{"formula": "AuInI4", "sg": "#82", "xc": "r2SCAN+rVV10 shifted to the HSE06 gap", "ordinary refractive index at 589 nm": 2.47, "refractive index along the c axis at 589 nm": 2.49}
{"formula": "CsYbCoO3", "sg": "#63", "xc": "r2SCAN+U shifted to the HSE06 gap", "na(589 nm)": 1.89, "n (E ∥ b, λ = 589 nm)": 1.76, "refractive index along the c axis at 589 nm": 1.85}
{"formula": "PrNpO2I2", "sg": "#99", "xc": "r2SCAN+rVV10 shifted to the HSE06 gap", "ordinary refractive index at 589 nm": 2.22, "refractive index along the c axis at 589 nm": 2.08}
{"formula": "Ra3SrBi2O9", "sg": "#164", "xc": "r2SCAN shifted to the HSE06 gap", "ordinary refractive index at 589 nm": 2.46, "refractive index along the c axis at 589 nm": 2.38}
{"formula": "K3Tb3HfS8", "sg": "R-3m", "xc": "r2SCAN+rVV10 shifted to the HSE06 gap", "ordinary refractive index at 589 nm": 2.39, "refractive index along the c axis at 589 nm": 2.19}
{"formula": "KTi(SO4)2·H2O", "sg": "#11", "xc": "r2SCAN+U shifted to the HSE06 gap", "n(589 nm) at 3° from c": 1.63, "n (E ∥ b, λ = 589 nm)": 1.66, "refractive index at 589 nm nearly normal to the bc plane": 1.67}
{"formula": "Li2CaPbBr6", "sg": "#146", "xc": "r2SCAN+rVV10 shifted to the HSE06 gap", "ordinary refractive index at 589 nm": 2.03, "refractive index along the c axis at 589 nm": 1.99}
{"formula": "Bi7Ti4TaO21", "sg": "#5", "xc": "r2SCAN shifted to the HSE06 gap", "n (E ∥ b, λ = 589 nm)": 2.42, "refractive index at 589 nm nearly normal to the bc plane": 2.42, "n(589 nm) at 4° from c": 2.47}
{"formula": "CaIn2ZrO6", "sg": "#146", "xc": "r2SCAN shifted to the HSE06 gap", "ordinary refractive index at 589 nm": 2.03, "refractive index along the c axis at 589 nm": 1.98}
{"formula": "BaMg2F7", "sg": "#65", "xc": "r2SCAN shifted to the HSE06 gap", "na(589 nm)": 2.13, "n (E ∥ b, λ = 589 nm)": 2.81, "refractive index along the c axis at 589 nm": 1.19}
{"formula": "Tl2HgSiS4", "sg": "I-42m", "xc": "r2SCAN+rVV10 shifted to the HSE06 gap", "ordinary refractive index at 589 nm": 3.01, "refractive index along the c axis at 589 nm": 3.22}
{"formula": "RbInVCl6", "sg": "#163", "xc": "r2SCAN+U+rVV10 shifted to the HSE06 gap", "ordinary refractive index at 589 nm": 1.78, "refractive index along the c axis at 589 nm": 1.71}
{"formula": "Ca3Te2Se", "sg": "#71", "xc": "r2SCAN+rVV10 shifted to the HSE06 gap", "na(589 nm)": 2.54, "n (E ∥ b, λ = 589 nm)": 2.53, "refractive index along the c axis at 589 nm": 2.54}
{"formula": "KCdPuCl6", "sg": "#163", "xc": "r2SCAN+rVV10 shifted to the HSE06 gap", "ordinary refractive index at 589 nm": 1.67, "refractive index along the c axis at 589 nm": 1.64}
{"formula": "Sr2Ti6O11N2", "sg": "#8", "xc": "r2SCAN shifted to the HSE06 gap", "index of refraction at 20° to the a-axis for a wavelength of 589 nm": 2.32, "n (E ∥ b, λ = 589 nm)": 2.34, "n(589 nm) at 11° from c": 2.47}
{"formula": "RaZn2Si2O7", "sg": "#63", "xc": "r2SCAN shifted to the HSE06 gap", "na(589 nm)": 1.68, "n (E ∥ b, λ = 589 nm)": 1.68, "refractive index along the c axis at 589 nm": 1.71}
{"formula": "C16H14MnN3O4", "sg": "P-1", "xc": "r2SCAN+rVV10 shifted to the HSE06 gap", "index of refraction at 30° to the a-axis for a wavelength of 589 nm": 1.74, "n(589 nm) at 16° from c": 1.93, "refractive index for 589 nm light polarised at an angle of 36° to the b-axis": 2.06}
{"formula": "SmCuOTe", "sg": "#129", "xc": "r2SCAN shifted to the HSE06 gap", "ordinary refractive index at 589 nm": 3.08, "refractive index along the c axis at 589 nm": 3.00}
{"formula": "La4As2O3S6", "sg": "#45", "xc": "r2SCAN shifted to the HSE06 gap", "na(589 nm)": 2.44, "n (E ∥ b, λ = 589 nm)": 2.44, "refractive index along the c axis at 589 nm": 2.49}
{"formula": "NH4OCN", "sg": "#129", "xc": "r2SCAN+rVV10 shifted to the HSE06 gap", "ordinary refractive index at 589 nm": 1.48, "refractive index along the c axis at 589 nm": 1.88}
{"formula": "Ba3CdU2S9", "sg": "#164", "xc": "r2SCAN+rVV10 shifted to the HSE06 gap", "ordinary refractive index at 589 nm": 2.92, "refractive index along the c axis at 589 nm": 2.83}
{"formula": "Ba2ZrS4", "sg": "P21/m", "xc": "r2SCAN+rVV10 shifted to the HSE06 gap", "n (E ∥ b, λ = 589 nm)": 2.32, "n(589 nm) at 9° from c": 2.33, "refractive index at 589 nm nearly normal to the bc plane": 2.36}
{"formula": "LiBaHoS3", "sg": "Cmcm", "xc": "r2SCAN shifted to the HSE06 gap", "na(589 nm)": 2.39, "n (E ∥ b, λ = 589 nm)": 2.32, "refractive index along the c axis at 589 nm": 2.34}
{"formula": "ordered AgIn0.5Al0.5Se2", "sg": "#82", "xc": "r2SCAN+rVV10 shifted to the HSE06 gap", "ordinary refractive index at 589 nm": 2.88, "refractive index along the c axis at 589 nm": 2.79}